Computed values

With SevenNet-0 (machine-learned potential), we obtain for monoclinic RuNi3Ge3Si (Pm) (remark: doubtful: it relaxed to a cell whose proportions differ from the given one's by over 8%) a lowest q = 0 optical phonon frequency ν_opt (minus sign if imaginary) of 83.81 cm^-1. With DFT (PBE), we obtain for a 2D form of SnPtSe2S2 a lowest q = 0 optical phonon frequency ν_opt (minus sign if imaginary) of 87.62 cm^-1. Calculations on monoclinic SnSi5 (C2/m) with GFN1-xTB (tight binding) yield a lowest q = 0 optical phonon frequency ν_opt (minus sign if imaginary) of 46.85 cm^-1. With DFT (PBEsol), we obtain for hexagonal close-packed metallic lithium (biaxial ε∥ = +2.4%, (11-20) plane) a lowest q = 0 optical phonon frequency ν_opt (minus sign if imaginary) of 104.2 cm^-1.